DFT results

formula; space group; method; mean distance from the Hf site to its 7 nearest neighbours [Å]
ZrHfO₄; P2₁, no. 4; LDA; 2.118